compound  symmetry  case  theory  remark  ρ(300 K) [μΩ·cm]
ZnZr6Sn  P-6m2, no. 187  -  r²SCAN  doubtful  76.4
Mg2LaPt2  I4/mmm, no. 139  -  r²SCAN  -  13.6
Y3Pd2Cu  P4/mmm, no. 123  -  GGA-PBEsol  -  19.5
TaTiMo2Si4  Pm, no. 6  -  GGA-PBEsol  -  65.1
La2ZnGe  Fm-3m, no. 225  -  GGA-PBEsol  -  48.5
Nb2Ta2CN3  Pm, no. 6  -  r²SCAN  -  24.4
CaNiGa2  Cmcm, no. 63  on the lattice of CaZnGa2  r²SCAN  -  30.6
Li2PtSn  F-43m  -  r²SCAN  doubtful: two programs disagree under PBEsol  9.1
TiAl5  Cm, no. 8  -  r²SCAN  -  13.2
MgY2Al  Fm-3m  -  GGA-PBEsol  -  32.8
Ta3Mo3Ge2Si  P-62m  -  r²SCAN  -  57.0
Pd2CuZn5  I4/mmm, no. 139  -  r²SCAN  -  8.0
Sc2AlSi2  Immm, no. 71  -  GGA-PBEsol  -  19.3
TiZrCN  R3m  on the lattice of HfZrCN  GGA-PBEsol  -  25.3
AgPt5  P4/mmm  on the lattice of AgAl5  r²SCAN  -  18.9
HfNi4Ga  Cmmm  -  r²SCAN  -  15.1
TiPtPd2  P4/mmm, no. 123  -  r²SCAN  -  11.2
WV  Fd-3m, no. 227  -  GGA-PBEsol  -  7.5
Mg3Y3AgSi2  P-62m, no. 189  -  r²SCAN  doubtful  58.5
Rh3In  Pm-3m, no. 221  -  GGA-PBEsol  -  24.7
Ti3MoSi2  P-3m1  -  r²SCAN  -  54.4
TaAu3  P63/mmc, no. 194  on the lattice of TaRh3  GGA-PBEsol  -  49.3
ordered TaW0.5Mo0.5C  Pm, no. 6  -  r²SCAN  -  15.4
Ta5Nb2  R-3m  -  GGA-PBEsol  -  16.6
NbPdAl  I4mm, no. 107  on the lattice of NbPdGa  r²SCAN  -  12.6
PdCu7  Fm-3m  -  r²SCAN  -  2.4
Hf3Ru2Cu  P4/mmm  -  r²SCAN  doubtful  28.2
La2Sc2Sn2N  I4/mmm, no. 139  on the lattice of La2Sc2Ge2N  GGA-PBEsol  -  75.0
BaAuSi2Ge  I4mm, no. 107  -  r²SCAN  -  20.9
TaZn3  Pm-3m, no. 221  -  r²SCAN  -  11.3
MoCo2B2  I4/mmm, no. 139  -  GGA-PBEsol  -  17.9
Ni2ZnGe  Fm-3m, no. 225  -  r²SCAN  -  14.8